First-principles data

clean monoclinic HfO2(-111) surface, C atom (bonded to H, O and 2 C) of intact adsorbed iPrOH, coverage 0.76 × 10¹⁴ cm⁻² by HSE06 ΔSCF on r²SCAN+rVV10 geometries (remark: not checked against measurements) → core-level C 1s binding-energy shift (relative to C bonded to H, O and 2 C in gaseous iPrOH) -0.32 eV
α-cristobalite SiO2(101) slab terminated by 2.4 Me3SiO and 2.4 OH groups per nm² of surface, C atom (in C2H4O2; bonded to 2 O and C, and to C of the surface) of reacted acetic acid (turned into C3H7O2 (with CH3 from the slab, on Si)), coverage 0.61 × 10¹⁴ cm⁻² by r²SCAN ΔSCF on r²SCAN+rVV10 geometries (remark: not checked against measurements; one of several forms of this termination; other products may be lower) → C 1s binding energy shift relative to C bonded to 2 O and C in gas-phase AcOH -2.19 eV, initial-state contribution to the C 1s core-level shift relative to C bonded to 2 O and C in gas-phase AcOH -0.52 eV, final-state contribution to the C 1s core-level shift relative to C bonded to 2 O and C in gas-phase AcOH -1.67 eV
Ru(0001), with a quarter layer of O in hcp hollows (2×2), C atom (in C6H6, which has no bond to the surface; bonded to H and 2 C; one of 6 alike) of reacted Mo(C6H6)2 (split into C6H6Mo (on O and Ru) and C6H6 (with no bond to the surface)), coverage 0.99 per nm² by RPBE ΔSCF on r²SCAN+rVV10 geometries (remark: not checked against measurements; other products may be lower; a charge-transfer final state, so the main line may lie higher) → core-level C 1s binding-energy shift (relative to C bonded to H, 2 C and Mo in gaseous Mo(C6H6)2, after adding the adsorbate-free surface's work function) -0.49 eV